Calculations on HfTiAs in Cmm2 (2 + 2 superlattice) with r2SCAN yield a mean distance from Hf to its 5 nearest neighbours of 2.724 Å.

With r2SCAN, we obtain for Ge2 Hf1 Ti2 Zr1 in P21/m (superlattice with a 2 + 2 repeat) a mean distance from Hf to its 5 nearest neighbours of 2.783 Å and a mean distance from Zr to its 5 nearest neighbours of 2.804 Å.